DFT results

| Formula | Space group | Method | Remark | Energy of mixing from BaBrI and SrBrI in the P4/nmm structure [meV/atom] |
|---|---|---|---|---|
| SrBaBr<sub>2</sub>I<sub>2</sub> | Imma, no. 74 | PET-OMat-S (machine-learned potential) | doubtful: the cell and its end members may not have kept one structure | 4.995 |